Simulation summary

With DFT-r2SCAN, we obtain for Ta2TiSiC4 (space group P3m1) a lattice constant a of 3.290 Å, a lattice constant c of 11.04 Å, a density of 7.796 g/cm³, a mean distance to the nearest neighbour of 1.992 Å and a shortest distance between two atoms of 1.931 Å.
Calculations on Al substituting for Ge in NaGeSbO5 (space group C2/c) (1 in 6) with TASK yield a net spin moment of the cell of 1.003 μB and a largest spin moment on one atom of 0.139 μB.
With r²SCAN+D4, we obtain for neutral Ga on the As site (Ga_{As}) (site 4 of 6) in In2Ga5As6Sb (space group R3m) (simulation box of 42 atoms) (remark: doubtful: the moment doesn't fit the electron count, so bands are partly filled on this k-mesh) a net spin moment of the cell of 0.649 μB and a largest spin moment on one atom of 0.083 μB.
With rSCAN, we obtain for Y2Ir6Al3B (space group P-6m2) (remark: doubtful: it includes the strain energy of another functional's geometry) an energy of mixing from YIr3B2 and YIr3Al2 in the P6/mmm structure of 65.59 meV/atom.